Calculated properties

Ni7Ru (space group Fm-3m), copper at the ruthenium position (Cu_Ru), substituted fraction x = 1/4 by r2SCAN => near-Fermi-level density of states (DOS, window half-width ≈ 0.4 eV) 1.053 states/eV per atom, spin polarisation of the electronic states near the Fermi level -61.58 %, total spin magnetic moment of the cell 25.73 μB, highest spin moment of any atom 1.462 μB
RhIr13Ti2 (space group Cm), pair in the close arrangement by OFR2 => near-Fermi-level density of states (DOS, window half-width ≈ 0.4 eV) 0.763 states/eV per atom
PbSn2HgTe4 (space group Pmmm), Cu substituting for Sn, 1 in 8 by r2SCAN => near-Fermi-level density of states (DOS, window half-width ≈ 0.4 eV) 0.320 states/eV per atom
CrNb5CN5 (space group Pm) by rMS-RPBEl (remark: not the ground state) => near-Fermi-level density of states (DOS, window half-width ≈ 0.4 eV) 0.380 states/eV per atom, spin polarisation of the electronic states near the Fermi level 5.88 %, highest spin moment of any atom 2.916 μB
Ti3Se (space group Pm-3n) by PBEsol => near-Fermi-level density of states (DOS, window half-width ≈ 0.4 eV) 1.293 states/eV per atom
Pt2Mo5Ti (space group P-4m2) by r²SCAN+D3(BJ)+SOC => near-Fermi-level density of states (DOS, window half-width ≈ 0.4 eV) 0.968 states/eV per atom
Al5CoY (space group P4/mmm), iron at the cobalt position (Fe_Co), dopant: Fe, 16.7% by LDA => near-Fermi-level density of states (DOS, window half-width ≈ 0.4 eV) 0.322 states/eV per atom
ScPt5P (space group P4/mmm) by r2SCAN => near-Fermi-level density of states (DOS, window half-width ≈ 0.4 eV) 0.214 states/eV per atom
InPt2MgBa (space group I-4m2) by HSE06 => near-Fermi-level density of states (DOS, window half-width ≈ 0.4 eV) 0.407 states/eV per atom
Ta2W3C5 (space group Cm), Mo substituting for W (site 2 of 2), 1 in 9 by MN15-L => near-Fermi-level density of states (DOS, window half-width ≈ 0.4 eV) 0.472 states/eV per atom
RuVNb4 (space group P4/mmm), palladium at the ruthenium position (Pd_Ru), substituted fraction x = 1/4 by SOGGA => near-Fermi-level density of states (DOS, window half-width ≈ 0.4 eV) 0.958 states/eV per atom
NpP (space group Fm-3m), tantalum at the neptunium position (Ta_Np), substituted fraction x = 1/16 by PBEsol => near-Fermi-level density of states (DOS, window half-width ≈ 0.4 eV) 2.760 states/eV per atom, spin polarisation of the electronic states near the Fermi level 82.12 %, total spin magnetic moment of the cell 53.01 μB, highest spin moment of any atom 3.133 μB